DFT results

InGaZnO₄ in the amorphous state, H atom (of a hydroxyl; nearest O at 0.981 and 1.98 Å; its O has Ga at 1.95 Å (which has 4 O), Ga at 2.07 Å (5 O), In at 2.53 Å (6 O)) at interstitial H (charge -1; as a hydroxyl; nearest metals Ga at 2.5 Å, Ga at 2.5 Å, Zn at 2.6 Å, Zn at 3.0 Å and In at 3.3 Å); HSE06 on r²SCAN geometries (remark: such values missed their lab check, which had only other elements; a learned potential made the glass; it may ionize in a larger cell; metals trap two of the electrons, and in HSE06 such forms are almost never as stable as charge +1; includes a lasting rearrangement of the glass); ²H quadrupole coupling constant C_Q 0.251 MHz; EFG tensor asymmetry 0.09